DFT results

Formula, System, Method, Remark, Effective electron–electron correlation energy U (charge state -2) [eV]
ZrO glass (atomic ratio Zr:O = 33.3:66.7), "Fe-for-Zr substitution, site average", HSE06, this method failed its lab check; a learned potential made the glass; only 3 of 6 sites gave a value, 1.78